Simulation summary

Ta$_2$N(0001) (P$\bar{3}$1m) with a Ta$_2$C(0001) (P$\bar{3}$m1) overlayer, lattice match 2
functional: r²SCAN+rVV10
work of separation: 6.48 J/m^2
smallest cross-interface atomic separation: 2.89 Å
interfacial contact potential: 0.141 eV

KF(100) (Fm$\bar{3}$m) with a NaF(100) (Fm$\bar{3}$m) overlayer
functional: r²SCAN+rVV10
work of separation: 0.235 J/m^2
smallest cross-interface atomic separation: 2.38 Å
interfacial dipole shift: 0.609 eV

Cu$_2$SnTe$_3$(101) (Imm2) with a Mg(0001) (P6$_3$/mmc) overlayer
functional: r²SCAN+rVV10
work of separation: 0.953 J/m^2
smallest cross-interface atomic separation: 2.58 Å
interfacial contact potential: -0.539 eV

InPS$_4$(100) (I$\bar{4}$) with a MgB$_9$N(0001) (R$\bar{3}$m) overlayer
functional: r²SCAN+rVV10
work of separation: 1.28 J/m^2
smallest cross-interface atomic separation: 1.89 Å
interfacial dipole shift: -0.799 eV